Simulation summary

[HSE06] ordered TiMoSe₀.₅Te₃.₅ (P3m1, #156), bismuth substitutional on tellurium (site 2 of 7), 1 in 21: average DOS within approximately ±0.4 eV of the Fermi level = 0.215 states/eV per atom